Simulation summary

compound & case & functional & remark & thermochemical threshold energy at 0 K [eV] \\
\hline
the gas-phase dissociative ionization e⁻ + SiMe2(OtBu) → SiMe2 + OtBu⁺ (rearranged) + 2 e⁻ & - & PBE0-D3(BJ)//ωB97X-D3(BJ) & not checked against measurements & 9.73 \\
gas-phase ion-pair formation e⁻ + HfCp(NMe2) → HfCp⁺ + NMe2⁻ + e⁻ & - & B2GP-PLYP-D3(BJ)//ωB97X-D3(BJ) & not checked against measurements; a ground state's spin is unsure & 9.44 \\
the gas-phase dissociative electron attachment e⁻ + Sc(SH)2 → Sc(SH)⁻ + SH & - & PBE0-D3(BJ)//ωB97X-D3(BJ) & not checked against measurements & 2.79 \\
gas-phase dissociative electron attachment e⁻ + Mo(MeCp)(CO)(NO) → Mo(CO)(NO) + MeCp⁻ & - & ωB97M-V//ωB97X-D3(BJ) & not checked against measurements; the double hybrid and the other functionals disagree; a ground state's spin is unsure & 2.96 \\
H⁻ formation from gaseous GeHBr$_{2}$ by electron-induced ion-pair dissociation, leaving GeBr$_{2}$⁺ & - & PBE0-D3(BJ)//ωB97X-D3(BJ) & not checked against measurements & 10.30 \\
the gas-phase dissociative electron attachment e⁻ + ZnClI → ZnI⁻ + Cl & - & CCSD(T)//ωB97X-D3(BJ) & not checked against measurements & 2.07 \\
gas-phase dissociative electron attachment e⁻ + PCl2(OEt) → PCl2⁻ + OEt & - & ωB97M-V//ωB97X-D3(BJ) & not checked against measurements; a structure keeps a stray imaginary mode & 2.12 \\
F⁻ formation from gaseous SiFCl$_{2}$Br by electron-induced ion-pair dissociation, leaving SiCl$_{2}$Br⁺ & - & ωB97M-V//ωB97X-D3(BJ) & not checked against measurements & 10.90 \\
gas-phase ion-pair formation e⁻ + Sb(OEt) → Sb⁻ + OEt⁺ (rearranged) + e⁻ & - & ωB97M-V//ωB97X-D3(BJ) & not checked against measurements & 7.66 \\
gas-phase ion-pair formation e⁻ + HfCl3(acac) → HfCl2(acac)⁺ + Cl⁻ + e⁻ & acac: acetylacetonato & r2SCAN-D4//ωB97X-D3(BJ) & not checked against measurements & 6.85 \\
gas-phase dissociative electron attachment e⁻ + Ru(chd)(CO)3 → Ru(CO)3⁻ + chd & chd: 1,3-cyclohexadiene & r2SCAN-D4//ωB97X-D3(BJ) & not checked against measurements & 0.78 \\
gas-phase DEA channel Bi(SH)$_{3}$ + e⁻ → Bi(SH)$_{2}$ + SH⁻ & - & ωB97M-V//ωB97X-D3(BJ) & not checked against measurements & 0.01 \\